Calculated properties

Formula  Space group  Theory  Calculated energy band gap [eV]
TlLaO2  R-3m  HSE06 hybrid DFT  2.84